DFT results

formula & space group & functional & calculated band gap with spin-orbit coupling [eV] \\
\hline
RbB₁₈N₁₈(N₃) & Pm & DFT (r2SCAN) & 3.93 \\